r2SCAN+rVV10 gives monoclinic Ba$_{2}$MgGa$_{2}$As$_{4}$ [C2/m] a valence-band separation E$_{v1}$ − E$_{v2}$ of 0.97 eV.
r2SCAN+rVV10 predicts that monoclinic CsKNa$_{2}$I$_{4}$ [P2/m] has a valence-band separation E$_{v1}$ − E$_{v2}$ of 0.00 eV.
DFT (r2SCAN) predicts that monoclinic Na$_{2}$Tl$_{2}$OsO$_{6}$ [C2/m] has a valence-band separation E$_{v1}$ − E$_{v2}$ of 1.30 eV.
r2SCAN+rVV10 gives Na3TlAt4 [Cmmm] a valence-band separation E$_{v1}$ − E$_{v2}$ of 0.53 eV.
DFT (r2SCAN) predicts that cubic PaCu$_{4}$Ag [F-43m] has a valence-band separation E$_{v1}$ − E$_{v2}$ of 1.10 eV.
DFT (r2SCAN) predicts that hexagonal KLiBeF$_{4}$ [P6$_{3}$] has a valence-band separation E$_{v1}$ − E$_{v2}$ of 0.00 eV.
DFT (r2SCAN) predicts that monoclinic Tb(SeO$_{3}$)F [P2$_{1}$/m] has a valence-band separation E$_{v1}$ − E$_{v2}$ of 0.00 eV.
r2SCAN+rVV10 predicts that K2NaHoCl6 [P21/c] has a valence-band separation E$_{v1}$ − E$_{v2}$ of 0.00 eV.
DFT (r2SCAN) gives tetragonal La$_{3}$WN$_{5}$ [I4/mcm] a valence-band separation E$_{v1}$ − E$_{v2}$ of 0.00 eV.
DFT (r2SCAN) predicts that monoclinic K$_{3}$DyHo$_{2}$O$_{6}$ [C2/m] has a valence-band separation E$_{v1}$ − E$_{v2}$ of 0.00 eV.
r2SCAN+rVV10 predicts that Ge2O3 [R-3] has a valence-band separation E$_{v1}$ − E$_{v2}$ of 2.10 eV.
r2SCAN+rVV10 gives orthorhombic Rb$_{2}$AuNbS$_{4}$ [Fddd] a valence-band separation E$_{v1}$ − E$_{v2}$ of 0.35 eV.
DFT (r2SCAN) gives TiP4O12 [C2/c] a valence-band separation E$_{v1}$ − E$_{v2}$ of 0.02 eV.
DFT (r2SCAN) gives monoclinic Ag$_{2}$HgSiSe$_{2}$S$_{2}$ [C2] a valence-band separation E$_{v1}$ − E$_{v2}$ of 0.41 eV.
r2SCAN+rVV10 gives C2H8I2N4S2 [C2/c] a valence-band separation E$_{v1}$ − E$_{v2}$ of 0.11 eV.
r2SCAN+rVV10 predicts that hexagonal BiSeBr [P6$_{3}$mc] has a valence-band separation E$_{v1}$ − E$_{v2}$ of 0.23 eV.
DFT (r2SCAN) gives AuSbF6 [P-1] a valence-band separation E$_{v1}$ − E$_{v2}$ of 0.58 eV.
DFT (r2SCAN) gives monoclinic Ag$_{3}$Sc$_{3}$HfS$_{8}$ [C2/m] a valence-band separation E$_{v1}$ − E$_{v2}$ of 0.31 eV.
r2SCAN+rVV10 gives CsNa2As [Pmmn] a valence-band separation E$_{v1}$ − E$_{v2}$ of 0.04 eV.
DFT (r2SCAN) predicts that orthorhombic KBe$_{2}$AsH$_{2}$ [Cmcm] has a valence-band separation E$_{v1}$ − E$_{v2}$ of 0.15 eV.
r2SCAN+rVV10 predicts that monoclinic C$_{14}$H$_{18}$BrNOS [P2$_{1}$] has a valence-band separation E$_{v1}$ − E$_{v2}$ of 0.00 eV.
r2SCAN+rVV10 gives Li2CeI6 [P-31m] a valence-band separation E$_{v1}$ − E$_{v2}$ of 0.05 eV.
DFT (r2SCAN) gives orthorhombic HoScS$_{3}$ [Pnma] a valence-band separation E$_{v1}$ − E$_{v2}$ of 0.10 eV.
DFT (r2SCAN) gives Ba3Y2MoO9 [Immm] a valence-band separation E$_{v1}$ − E$_{v2}$ of 0.34 eV.
r2SCAN+rVV10 predicts that triclinic C$_{4}$H$_{11}$AuBIN$_{2}$ [P-1] has a valence-band separation E$_{v1}$ − E$_{v2}$ of 0.75 eV.
DFT (r2SCAN) gives tetragonal CdO [P4$_{2}$/mnm] a valence-band separation E$_{v1}$ − E$_{v2}$ of 0.11 eV.
DFT (r2SCAN) gives double perovskite Sr$_{2}$InTaO$_{6}$ a valence-band separation E$_{v1}$ − E$_{v2}$ of 0.00 eV.
r2SCAN+rVV10 predicts that orthorhombic Ca$_{3}$InSb$_{3}$ [Pnma] has a valence-band separation E$_{v1}$ − E$_{v2}$ of 0.01 eV.
DFT (r2SCAN) predicts that orthorhombic ScTaPt$_{2}$Sn$_{2}$ [Pmn2$_{1}$] has a valence-band separation E$_{v1}$ − E$_{v2}$ of 0.16 eV.
DFT (r2SCAN) gives orthorhombic Li$_{2}$NH [Pnma] a valence-band separation E$_{v1}$ − E$_{v2}$ of 0.00 eV.
DFT (r2SCAN) gives hexagonal Rb$_{2}$Ni$_{3}$S$_{4}$ [P6$_{3}$/mmc] a valence-band separation E$_{v1}$ − E$_{v2}$ of 0.00 eV.
DFT (r2SCAN) gives kotoite-type Cd$_{3}$(BO$_{3}$)$_{2}$ a valence-band separation E$_{v1}$ − E$_{v2}$ of 0.52 eV.